{"formula": "surface reaction RuO(CH2CHCHCH2)_ads → Ru(CH2CHCHCH2)_ads + O_ads on single-crystal Ru(10-11)", "xc": "harmonic transition-state theory on rev-vdW-DF2", "remark": "this method missed its lab check on barriers", "log10(k_f/s⁻¹) at 200 °C": 9.8, "log10(k_f/s⁻¹) at 300 °C": 10.4, "log10(k_f/s⁻¹) at 400 °C": 10.8, "log10 of the reverse rate coefficient in s⁻¹ per surface site at 300 °C, for unit coverages of the reacting species": 8.1}
{"formula": "O-vacancy defect near the interface of an amorphous HfO2 film on amorphous InGaZnO4", "case": "2.4 Å into the amorphous InGaZnO4 from interface 1, total charge +1, reaction: H in the O vacancy → the vacancy + H on a nearby anion", "xc": "r2SCAN + transition-state theory with a kT/h prefactor", "remark": "one path at one site in one model; not checked against measurements", "common logarithm of the forward rate coefficient in s⁻¹, with zero-point correction, at 125 °C": -1.0, "common logarithm of the forward rate coefficient in s⁻¹, with zero-point correction, at 400 °C": 4.9}
{"formula": "a-Ga-Zn-O (cation ratio Ga:Zn = 2:1)", "case": "O atom (bonded to 2 Ga and 1 Zn; 3.03 Å from the defect) at interstitial H (charge -1; as H on metal; nearest metals Zn at 1.7 Å, Zn at 1.8 Å, Zn at 1.9 Å, Ga at 3.1 Å and Ga at 3.5 Å)", "xc": "DFT (r2SCAN)", "remark": "not checked against measurements; a learned potential made the glass; usually not the lowest form at this charge; includes a lasting rearrangement of the glass; without the cell's charged background, about 0.2 eV higher per unit of positive charge; with the core hole its sign may differ", "initial-state ΔBE(O 1s) vs. the O mean in the defect-free film [eV]": 0.23, "initial-state O 1s core-level binding energy shift relative to the same atom in the defect-free structure [eV]": 0.04}
{"formula": "aqueous cleavage of the Si-O bond of Si(OSi(OH)3)(OH)2-OSi(OH)3 (a cluster model of SiO2) by water", "case": "microsolvated by 3 additional waters, in pure water, associative channel", "xc": "ωB97M-V/C-PCM//B3LYP-D4", "remark": "this method missed its lab check; in ωB97M-V/SMD it lies below a neighboring minimum, so is no barrier from that side; a structure keeps a stray imaginary mode", "ΔG(separated reactants → Si-O cleavage TS3) at 25 °C [kJ mol⁻¹]": 66.0}
{"formula": "solid Sc(C5H7O3)3 (C5H7O3 has SMILES COC(=O)C=C(C)[O-])", "case": "hypothetical P-1 molecular crystal with 2 formula units in the primitive cell, packing taken from the Al analog", "xc": "PBE0-D4//rev-vdW-DF2", "remark": "the same calculation in rev-vdW-DF2 missed its lab check on differences between like compounds", "electronic sublimation energy (no vibrational corrections) [kJ mol⁻¹]": 125.0, "enthalpy of sublimation at 298 K, estimated as the static sublimation energy minus 2RT [kJ mol⁻¹]": 120.0, "D4 contribution to ΔE_sub (static) [kJ mol⁻¹]": 133.6}
{"formula": "a-InGaZnO4 model prepared by cooling at 270 K/ps", "case": "Ga atom (with a share of the trapped electrons; neighbours O at 1.85, 1.98, 2.02 and 2.20 Å; nearest metal In at 2.74 Å; 1.72 Å from the defect) at an O vacancy (charge 0; the missing O was bonded to 1 In, 2 Ga and 1 Zn; nearest metals In at 1.2 Å, Ga at 1.7 Å, Ga at 2.3 Å, Zn at 2.6 Å and In at 3.6 Å)", "xc": "LAK on r2SCAN geometries", "remark": "such values missed their lab check; a learned potential made the glass", "⁷¹Ga QCC (C_Q) [MHz]": -21.1, "quadrupole asymmetry parameter η": 0.27}
{"formula": "amorphous In-Zn oxide (In:Zn = 1:1)", "case": "O atom (neighbours Zn at 1.96 Å (which has 4 O), In at 2.03 Å (5 O), In at 2.13 Å (5 O); 2.53 Å from the defect) at an O vacancy (charge +2; the missing O was bonded to 4 In; nearest metals In at 2.1 Å, In at 2.3 Å, In at 2.6 Å, In at 2.7 Å and Zn at 3.0 Å)", "xc": "r2SCAN with half a core hole", "remark": "such values missed their lab check; a learned potential made the glass; includes a lasting rearrangement of the glass", "change in oxygen K-edge X-ray absorption onset energy from that of the same atom without the defect [eV]": -0.95, "shift of the intensity-weighted mean energy of the O K-edge absorption vs. the same atom with the defect absent [eV]": -0.18}
{"formula": "clean AlAs(110)", "case": "band of the bend of AsH bonded to three Al (the higher in wavenumber of 2 such; one mode per cell) at the reacting site after the step AsH2C(CH3)3(g) → AsHC(CH3)3* + H* (at two bonded surface atoms (bare Al and bare As)), 1.4 nm² cell", "xc": "DFT (PBEsol)", "remark": "not checked against measurements; the product may have lower forms; rough, from few k-points", "absolute IR intensity A per cell (E ∥ surface, both directions summed) [km/mol]": 62}
{"formula": "α-cristobalite SiO2(101) with 4.9 single silanols per nm²", "case": "Si atom (in C3H9O3Si; bonded to 3 C, and to O of the surface) of the adsorbed product of the step O-SiMe3* + O3 → O-SiMe2(CH2-OOOH)* (earlier: SiMe3(NMe2) binds at O-H and loses NMe2 as HNMe2), coverage 0.61 per nm²", "xc": "PBEsol ΔSCF on r2SCAN+rVV10 geometries", "remark": "not checked against measurements; the product may have lower forms", "Si 2p3/2 binding energy minus that of Si coordinated by one N and 3 C in gas-phase N-(trimethylsilyl)dimethylamine [eV]": 0.79}
{"formula": "gas-phase reaction Ti(SiCl3)Cl3 → TiCl3 + SiCl3", "xc": "a collision-limit estimate on ωB97M-V//PBE0-D3(BJ)", "remark": "not checked against measurements", "log10 k_∞ (s⁻¹), upper bound, 200 °C": 2.1, "log10 k_∞ (s⁻¹), upper bound, 300 °C": 5.2, "log10 k_∞ (s⁻¹), upper bound, 400 °C": 7.4}
{"formula": "gaseous GeMe(OMe)", "case": "name: methoxo(methyl)germanium", "xc": "ωB97M-V//ωB97X-D3(BJ)", "energy change on structural relaxation of the cation after vertical ionization [eV]": -0.37, "anion relaxation energy (E_relaxed − E_neutral geometry) [eV]": -0.16}
{"formula": "zinc-blende GaP", "sg": "F-43m", "case": "Na on Ga's site, charge -2, no free-carrier scattering, 1e20 defects/cm³", "xc": "r2SCAN + T-matrix and Boltzmann transport", "remark": "this method missed its lab check on dopants that give free carriers; the defect's scattering is probably a little low", "mean defect-induced phonon scattering rate at 0.5 THz [ns⁻¹]": 0.054, "mean defect-induced phonon scattering rate at 1 THz [ns⁻¹]": 1.0, "mean defect-induced phonon scattering rate at 1.5 THz [ns⁻¹]": 8.7, "mean defect-induced phonon scattering rate at 2 THz [ns⁻¹]": 120, "mean defect-induced phonon scattering rate at 3 THz [ns⁻¹]": 87}
{"formula": "Si(100)-(2×1) with two H per dimer, one on each dimer atom", "case": "reaction Si-H* + Mo(NMe2)4 → Si-NMe2* + MoH(NMe2)3 (Mo(NMe2)4 = tetrakis(dimethylamido)molybdenum), surface cell area 1.18 nm²", "xc": "r2SCAN+rVV10", "remark": "this method missed its lab check on barriers; from a constrained structure, not a true saddle", "energy of the transition state with respect to the separated reactants [eV]": 0.27}
{"formula": "gaseous LaOCl", "case": "name: chlorooxolanthanum", "xc": "ωB97X-D3(BJ)", "ω_harm (mode 1 of 3, numbered by increasing wavenumber) [cm⁻¹]": 126, "ω_harm (mode 2 of 3, numbered by increasing wavenumber) [cm⁻¹]": 316, "ω_harm (mode 3 of 3, numbered by increasing wavenumber) [cm⁻¹]": 819}
{"formula": "clean Pt(111)", "case": "(dimethylamino)trimethylsilane adsorbed, cell footprint 1.07 nm², gas pressure set to 10 Pa", "xc": "transition-state theory on optB88-vdW//r2SCAN+rVV10", "remark": "not checked against measurements; its electronic state is in doubt", "log10 θ_eq of the intact molecule at 250 °C, neglecting reactions": -2.3}
{"formula": "a shorted capacitor of polar (Pca21) ZrO2 (001) between W(110) electrodes", "case": "8 cation planes thick, bcc W strained to fit the film, abrupt single-domain model, polarization counted from cubic fluorite, at the interface that the polarization points away from", "xc": "r2SCAN+rVV10", "remark": "not checked against measurements", "number of contacts from film O to electrode W, normalized by interface area [per nm²]": 17.5, "d_min(O_film–W_electrode) [Å]": 2.04, "average O(film)–W(electrode) bond length [Å]": 2.15, "number of contacts from film Zr to electrode W, normalized by interface area [per nm²]": 28.8, "d_min(Zr_film–W_electrode) [Å]": 2.99, "average Zr(film)–W(electrode) bond length [Å]": 3.46}
{"formula": "Al5Mo", "sg": "R-3c", "case": "cell and coordinates from the r²SCAN meta-GGA", "xc": "r2SCAN + spin-orbit coupling", "ballistic conductance per unit area across the (0001) plane [×10¹⁵ S/m²]": 0.378, "ballistic conductance per unit area across the (10-10) plane [×10¹⁵ S/m²]": 0.346, "ballistic conductance per unit area across the (11-20) plane [×10¹⁵ S/m²]": 0.342, "ballistic conductance per unit area across the (10-11) plane [×10¹⁵ S/m²]": 0.348}
{"formula": "neutral Cl atom interacting with a neutral Rh atom in vacuum", "case": "lowest-lying state found, central collision (b = 0), energy in the centre-of-mass frame", "xc": "scalar-relativistic ωB97M-V", "remark": "not checked against measurements", "minimum internuclear distance at a collision energy of 1 eV [Å]": 1.672, "minimum internuclear distance at a collision energy of 3 eV [Å]": 1.603, "minimum internuclear distance at a collision energy of 10 eV [Å]": 1.454, "minimum internuclear distance at a collision energy of 30 eV [Å]": 1.255, "minimum internuclear distance at a collision energy of 100 eV [Å]": 1.008, "minimum internuclear distance at a collision energy of 300 eV [Å]": 0.793}
{"formula": "amorphous HfO2 with 6.7 OH/nm²", "case": "reaction O-[C4H12NSi]* + HfI4 → O-HfI3* + [C4H12NSi]I at a full inhibitor layer of bis(dimethylamino)dimethylsilane (bound by SiMe2(NMe2)2 + H* → SiC4H12N* + C2H7N; 1.7 per nm²), less one molecule per cell,, cell footprint 1.19 nm², gas pressure set to 10 Pa", "xc": "transition-state theory on optB88-vdW//r2SCAN+rVV10", "remark": "not checked against measurements; one patch of a glass that a learned potential made; with estimated vibrations", "log10 k_fwd (k_fwd in s⁻¹, adsorbed reactant) at 250 °C": -1.0}
{"formula": "gas-phase EI fragmentation Ni(O2CH)2 + e⁻ → [O2CH]⁺ (rearrangement ion) + Ni(O2CH) + 2e⁻", "xc": "ωB97M-V//ωB97X-D3(BJ)", "remark": "not checked against measurements; a ground state's spin is unsure", "thermochemical threshold at 0 K [eV]": 11.64}
{"formula": "Ti-site co-substituted α-PbO2-type TiO2 (1 Al + 1 Sb, 8-f.u. cell)", "case": "most stable of the configurations tested, unstressed", "xc": "HSE06 on r2SCAN+rVV10 geometries", "remark": "the same calculation in r2SCAN+rVV10 missed its lab check; these methods wrongly put other TiO2 phases below rutile; the α-PbO2-type cell's phonons weren't tested", "ΔE vs. rutile [meV per formula unit]": 15.8}
{"formula": "junction formed by inserting 2 atomic layers of hexagonal close-packed ruthenium (0001) between two (110) faces of body-centered cubic molybdenum", "case": "layers given from bottom to top, coincidence supercell of 14:15:14 surface cells, strain ≤ 1.8%, close-packed directions rotated by 11° then 11° from one crystal to the next", "xc": "r2SCAN + Landauer transport", "remark": "this method missed its lab check on sharp joins of pure metals; an idealized interface; a layer is distorted or partly rebuilt", "ASR (area-specific resistance) [fΩ m²]": 1.12, "mean probability of electron backscattering at the interface [%]": 56.8, "G/A (Landauer) [×10¹⁵ S/m²]": 0.5056}
{"formula": "amorphous In-Ga-Zn-O (In:Ga:Zn = 3:1:2)", "case": "O atom (bonded to 1 In, 1 Ga and 1 Zn; 3.32 Å from the defect) at an O vacancy holding one H (charge +1; as H on metal; the missing O was bonded to 3 In; nearest metals In at 2.0 Å, In at 2.3 Å, In at 2.5 Å, Zn at 3.6 Å and In at 3.7 Å)", "xc": "HSE06 on r2SCAN geometries", "remark": "such values missed their lab check; a learned potential made the glass", "¹⁷O NMR quadrupolar coupling parameter C_Q [MHz]": -5.19}
{"formula": "polar o-phase (Pca21) Hf0.5Zr0.5O2 (001) film with 6 layers of metal ions and vacuum on both sides", "case": "slab with 1 H2O taken up per side in a 26 Å² cell, c as the polar axis, Hf planes alternating with Zr planes, positive/negative faces defined as cut", "xc": "PBEsol on r2SCAN+rVV10 geometries", "remark": "the same calculation in r2SCAN+rVV10 missed its lab check; the film left that phase as it relaxed, and what it became depends on the search; rough, as the bare film leaves this phase", "ΔE_ads per H2O vs. the bare slab (exothermic if negative) [eV]": -1.757}
{"formula": "freestanding ZrO2 membrane with (110) faces and 8 cation layers, derived from the monoclinic P21/c polymorph", "case": "clean surface, 2×1 supercell", "xc": "one-shot HSE06 on r2SCAN+rVV10 orbitals and geometries", "remark": "this method missed its lab check; the k-mesh can miss a band edge", "mean bulk-based ionization potential (IP) of the top and bottom surfaces [eV]": 6.81}
{"formula": "C–H activation step C5H6(a) → C5H5(a) + H(a) on molybdenum (111)", "xc": "optB88-vdW//rev-vdW-DF2", "remark": "not checked against measurements", "Δ_rE for separately adsorbed species [eV]": -0.69}
{"formula": "the gas-phase dissociative electron attachment e⁻ + MoF5(NHMe) → MoF5⁻ + NHMe", "xc": "PBE0-D3(BJ)//ωB97X-D3(BJ)", "remark": "not checked against measurements", "thermochemical threshold at 0 K [eV]": -1.07}
{"formula": "VS(g) + e⁻ → V⁻(g) + S(g)", "xc": "PBE0-D3(BJ)//ωB97X-D3(BJ)", "remark": "not checked against measurements", "thermochemical threshold at 0 K [eV]": 3.91}
{"formula": "BSn3Zr5", "sg": "P63/mcm", "case": "cell and coordinates from the r²SCAN meta-GGA", "xc": "PBEsol + Boltzmann transport with a constant mean free path", "remark": "not checked against measurements", "[ρ(B) − ρ(0)]/ρ(0) (orbital, B ⊥ J, mean of three axes, Bλ = 100 T nm) [%]": 3.6, "[ρ(B) − ρ(0)]/ρ(0) (orbital, B ⊥ J, mean of three axes, Bλ = 1000 T nm) [%]": 65, "three-axis-averaged longitudinal orbital magnetoresistance at Bλ = 100 T·nm [%]": 1.6, "three-axis-averaged longitudinal orbital magnetoresistance at Bλ = 1000 T·nm [%]": 20}
{"formula": "[010]-tilt symmetric (107) grain boundary in MoSi2 (C11b structure)", "xc": "r2SCAN + Landauer transport", "remark": "this method missed its lab check on pure metals' clean boundaries; sensitive to the cell, as the crystal has few channels; may not be converged", "ASR (area-specific resistance) [fΩ m²]": 10.1, "mean probability of electron backscattering at the interface [%]": 57.3, "G/A (Landauer) [×10¹⁵ S/m²]": 0.05669}
{"formula": "C2H4 adsorbed on Ir(211)", "xc": "RPBE//rev-vdW-DF2", "remark": "the same calculation in rev-vdW-DF2 missed its lab check on binding energies", "harmonic ΔG_ads at 200 °C, 10 Pa [eV]": -0.11, "harmonic ΔG_ads at 300 °C, 10 Pa [eV]": 0.14, "harmonic ΔG_ads at 400 °C, 10 Pa [eV]": 0.38}
{"formula": "SiGe (F-43m) with a substitutional boron concentration of 1.5×10²¹ cm⁻³ (6.25% of the silicon sublattice)", "case": "ordered alloy, periodically repeated neutral dopants, lattice constants fixed at the undoped r2SCAN values, no SOC", "xc": "TASK on r2SCAN geometries", "remark": "not checked against measurements", "VBM shift upon doping, with host-core alignment [eV]": 0.152, "retained spectral weight at the valence band maximum (VBM) [%]": 99, "proportion of the VBM wavefunction residing on B [%]": 3.3, "ΔE_C on doping (host-core aligned) [eV]": 0.122, "unfolded weight at the conduction band edge E_c [%]": 99, "fraction of the conduction band edge state on boron [%]": 1.5}